DFT (LDA) predicts that trigonal In2Al4As3P3 (No. 156) (+1.5% (0001) biaxial strain) (remark: doubtful: the result may owe much to the strain of another method's geometry) has an electron band mass of 0.09 m₀.